Calculated properties

Task: estimate the isotropic Eliashberg theory in r²SCAN result for YZrAl6 [P4/mmm].
Answer: r2SCAN-based critical temperature within the isotropic Migdal–Eliashberg formalism 0.0 K

Q: What does hybrid DFT (HSE06) give for triclinic Fe2CoAs2P4 [P-1]?
A: The calculated minimum direct band gap is 1.56 eV.